Simulation summary

At the r2SCAN meta-GGA level, H1 Mg1 Rh3 [Pm-3m] shows a product of λ and the phonons' mean square energy in r2SCAN, with any correction for spin-orbit coupling of 216 meV² and a logarithmic mean energy of the phonons that couple of 19.1 meV.

At the r2SCAN meta-GGA level, N4 Sc3 Zr1 [Cmmm] shows a product of λ and the phonons' mean square energy in r2SCAN, with any correction for spin-orbit coupling of 777 meV² and a logarithmic mean energy of the phonons that couple in r2SCAN, with any correction for spin-orbit coupling of 46.9 meV.

According to Eliashberg theory (on r2SCAN's linear response, with PBEsol's spin-orbit correction), Hf2SnN MAX phase [P63/mmc] has a product of λ and the phonons' mean square energy in r2SCAN, with any correction for spin-orbit coupling of 456 meV² and a logarithmic mean energy of the phonons that couple in r2SCAN, with any correction for spin-orbit coupling of 19.1 meV.

At the r2SCAN meta-GGA level, Al2 C1 Sc6 [Fm-3m] shows a product of λ and the phonons' mean square energy in r2SCAN, with any correction for spin-orbit coupling of 304 meV² and a logarithmic mean energy of the phonons that couple in r2SCAN, with any correction for spin-orbit coupling of 24.9 meV.

At the r2SCAN meta-GGA level, Al1 N1 Ti2 [P63/mmc] shows a product of λ and the phonons' mean square energy in r2SCAN, with any correction for spin-orbit coupling of 496 meV² and a logarithmic mean energy of the phonons that couple in r2SCAN, with any correction for spin-orbit coupling of 36.1 meV.

At the Eliashberg theory (on r2SCAN's linear response, with PBEsol's spin-orbit correction) level, ScZr2Sb [Cmcm] shows a product of λ and the phonons' mean square energy in r2SCAN, with any correction for spin-orbit coupling of 128 meV² and a logarithmic mean energy of the phonons that couple of 15.3 meV.

According to r2SCAN meta-GGA, Zr8C4N [R-3m] has a product of λ and the phonons' mean square energy in r2SCAN, with any correction for spin-orbit coupling of 387 meV² and a logarithmic mean energy of the phonons that couple in r2SCAN, with any correction for spin-orbit coupling of 31.4 meV.

At the Eliashberg theory (on r2SCAN's linear response, with PBEsol's spin-orbit correction) level, Hf1 Tc2 Zr1 [Fm-3m] shows a product of λ and the phonons' mean square energy in r2SCAN, with any correction for spin-orbit coupling of 144 meV² and a logarithmic mean energy of the phonons that couple in r2SCAN, with any correction for spin-orbit coupling of 17.6 meV.

According to r2SCAN meta-GGA, Ni1 Ti2 Zr1 [Cmcm] has a product of λ and the phonons' mean square energy in r2SCAN, with any correction for spin-orbit coupling of 134 meV² and a logarithmic mean energy of the phonons that couple of 16.5 meV.

According to r2SCAN meta-GGA, Ca1 Co2 Si2 [I4/mmm] has a product of λ and the phonons' mean square energy in r2SCAN, with any correction for spin-orbit coupling of 183 meV² and a logarithmic mean energy of the phonons that couple in r2SCAN, with any correction for spin-orbit coupling of 27.4 meV.

According to r2SCAN meta-GGA, Be1 Rh1 Sr1 [P4/nmm] has a product of λ and the phonons' mean square energy in r2SCAN, with any correction for spin-orbit coupling of 136 meV² and a logarithmic mean energy of the phonons that couple in r2SCAN, with any correction for spin-orbit coupling of 15.1 meV.

According to r2SCAN meta-GGA, CsCl-type YAg has a product of λ and the phonons' mean square energy in r2SCAN, with any correction for spin-orbit coupling of 46 meV² and a logarithmic mean energy of the phonons that couple of 9.2 meV.

At the r2SCAN meta-GGA level, HoRu2Si2 [I4/mmm] shows a product of λ and the phonons' mean square energy in r2SCAN, with any correction for spin-orbit coupling of 211 meV² and a logarithmic mean energy of the phonons that couple in r2SCAN, with any correction for spin-orbit coupling of 19.3 meV.

According to r2SCAN meta-GGA, ScNiCu [Cmcm] has a product of λ and the phonons' mean square energy in r2SCAN, with any correction for spin-orbit coupling of 123 meV² and a logarithmic mean energy of the phonons that couple in r2SCAN, with any correction for spin-orbit coupling of 16.3 meV.

According to r2SCAN meta-GGA, Ba3ZnIn [Cmcm] has a product of λ and the phonons' mean square energy in r2SCAN, with any correction for spin-orbit coupling of 20 meV² and a logarithmic mean energy of the phonons that couple of 6.37 meV.

At the Eliashberg theory (on r2SCAN's linear response, with PBEsol's spin-orbit correction) level, Y6Tl2N [Fm-3m] shows a product of λ and the phonons' mean square energy in r2SCAN, with any correction for spin-orbit coupling of 205 meV² and a logarithmic mean energy of the phonons that couple of 15.1 meV.

At the Eliashberg theory (on r2SCAN's linear response, with PBEsol's spin-orbit correction) level, Sc2SbO [Pmmn] shows a product of λ and the phonons' mean square energy in r2SCAN, with any correction for spin-orbit coupling of 273 meV² and a logarithmic mean energy of the phonons that couple of 18.4 meV.

At the Eliashberg theory (on r2SCAN's linear response, with PBEsol's spin-orbit correction) level, Y3BiSe2 [P-3m1] shows a product of λ and the phonons' mean square energy in r2SCAN, with any correction for spin-orbit coupling of 90 meV² and a logarithmic mean energy of the phonons that couple in r2SCAN, with any correction for spin-orbit coupling of 11.6 meV.

At the r2SCAN meta-GGA level, N1 P1 Ti3 [Cmcm] shows a product of λ and the phonons' mean square energy in r2SCAN, with any correction for spin-orbit coupling of 411 meV² and a logarithmic mean energy of the phonons that couple in r2SCAN, with any correction for spin-orbit coupling of 31.4 meV.

At the r2SCAN meta-GGA level, C4 In1 Zr3 [Pm-3m] shows a product of λ and the phonons' mean square energy in r2SCAN, with any correction for spin-orbit coupling of 452 meV², a logarithmic mean energy of the phonons that couple in r2SCAN, with any correction for spin-orbit coupling of 31.4 meV and a thermodynamic critical field at 0 K of 0 mT.

At the r2SCAN meta-GGA level, Ca1 Co2 Si3 [Cmcm] shows a product of λ and the phonons' mean square energy in r2SCAN, with any correction for spin-orbit coupling of 197 meV² and a logarithmic mean energy of the phonons that couple in r2SCAN, with any correction for spin-orbit coupling of 25.7 meV.

At the r2SCAN meta-GGA level, Ni3 Rh1 Zn4 [Pmmm] shows a product of λ and the phonons' mean square energy in r2SCAN, with any correction for spin-orbit coupling of 36 meV² and a logarithmic mean energy of the phonons that couple of 15.1 meV.

According to Eliashberg theory (on r2SCAN's linear response, with PBEsol's spin-orbit correction), Ge1 Sb1 Te3 [R3m] has a product of λ and the phonons' mean square energy in r2SCAN, with any correction for spin-orbit coupling of 53 meV² and a logarithmic mean energy of the phonons that couple in r2SCAN, with any correction for spin-orbit coupling of 7.1 meV.

According to Eliashberg theory (on r2SCAN's linear response, with PBEsol's spin-orbit correction), Hf3ZrC2 [R-3m] has a product of λ and the phonons' mean square energy in r2SCAN, with any correction for spin-orbit coupling of 404 meV² and a logarithmic mean energy of the phonons that couple in r2SCAN, with any correction for spin-orbit coupling of 18.6 meV.

At the r2SCAN meta-GGA level, Cu1 Ga2 Ti1 [P4/mmm] shows a product of λ and the phonons' mean square energy in r2SCAN, with any correction for spin-orbit coupling of 104 meV², a logarithmic mean energy of the phonons that couple in r2SCAN, with any correction for spin-orbit coupling of 18.4 meV and a depairing current density without defects of 0.00 MA/cm².

At the r2SCAN meta-GGA level, Sc8N5 [R-3m] shows a product of λ and the phonons' mean square energy in r2SCAN, with any correction for spin-orbit coupling of 502 meV² and a logarithmic mean energy of the phonons that couple in r2SCAN, with any correction for spin-orbit coupling of 33.4 meV.

According to r2SCAN meta-GGA, La4 P3 Se1 [Cmmm] has a product of λ and the phonons' mean square energy in r2SCAN, with any correction for spin-orbit coupling of 90 meV² and a logarithmic mean energy of the phonons that couple in r2SCAN, with any correction for spin-orbit coupling of 18.8 meV.

According to r2SCAN meta-GGA, Nb4 O12 Sr3 [Im-3] has a product of λ and the phonons' mean square energy in r2SCAN, with any correction for spin-orbit coupling of 510 meV² and a logarithmic mean energy of the phonons that couple in r2SCAN, with any correction for spin-orbit coupling of 37.3 meV.

According to r2SCAN meta-GGA, Ba2 Cu1 Rh1 [P63/mmc] has a product of λ and the phonons' mean square energy in r2SCAN, with any correction for spin-orbit coupling of 11 meV² and a logarithmic mean energy of the phonons that couple in r2SCAN, with any correction for spin-orbit coupling of 8.3 meV.

According to r2SCAN meta-GGA, Ho5 Se4 Zn1 [I4/m] has a product of λ and the phonons' mean square energy in r2SCAN, with any correction for spin-orbit coupling of 66 meV² and a logarithmic mean energy of the phonons that couple in r2SCAN, with any correction for spin-orbit coupling of 12.7 meV.

According to r2SCAN meta-GGA, Cu1 Rh2 [P-3m1] has a product of λ and the phonons' mean square energy in r2SCAN, with any correction for spin-orbit coupling of 126 meV² and a logarithmic mean energy of the phonons that couple in r2SCAN, with any correction for spin-orbit coupling of 19.7 meV.

According to r2SCAN meta-GGA, Al2 Cu3 Sc1 [P63/mmc] has a product of λ and the phonons' mean square energy in r2SCAN, with any correction for spin-orbit coupling of 117 meV², a logarithmic mean energy of the phonons that couple in r2SCAN, with any correction for spin-orbit coupling of 19.4 meV and a thermodynamic critical field at 0 K of 0 mT.